Calculated properties

orthorhombic ordered Pd<sub>2</sub>Ge<sub>0.75</sub>Si<sub>0.25</sub> in Pmm2
functional: LAK
mean density of states in a window of roughly ±0.4 eV centred on E<sub>F</sub>: 0.411 states/eV per atom

monoclinic NbO<sub>8</sub>Ti<sub>3</sub> in C2/m
functional: DFT (PBE)
remark: doubtful: the average over energy may be far from the value at the Fermi level itself, and can even change the other way
mean density of states in a window of roughly ±0.4 eV centred on E<sub>F</sub>: 0.360 states/eV per atom
DOS spin polarization near E<sub>F</sub>: 19.79 %